First-principles data

When MgBeSe2 (I-42d) is calculated with diffusion Monte Carlo on cohesion (with LDA's fixed nodes, against r2SCAN), the change in cohesive energy on going from DFT to diffusion QMC is -0.08 eV/atom.